Calculations on m-HfO₂ (space group P21/c) with substitutional Nb at 12.5% of cation sites and N at 6.25% of anion sites (relaxed lattice parameters and positions (zero stress), one Hf₂₈Nb₄O₆₀N₄ SQS, no configurational averaging) with r²SCAN+rVV10 yield a mean Z* of Nb of 6.00 e, a mean Z* of Hf of 5.22 e, a mean Z* of O of -2.63 e and a mean Z* of N of -3.15 e.